DFT results

Calculations on NaCrF6 [Fm-3m] with PBEsol yield a volume of 16.8 Å³ per atom.

With PBEsol, we obtain for TiTa4C4 [I4/m] a volume of 11.9 Å³ per atom.

With vdW-DF-cx, we obtain for the (100) surface plane of CaInO2Cl [C2/m] (21.6 Å film) a calculated band gap of 1.94 eV.

With PBEsol, we obtain for the (100) surface of Mg4CuIn [C2/c] (7.6 Å film) a density of states within about 0.2 eV of the Fermi level of 0.532 states/eV per atom.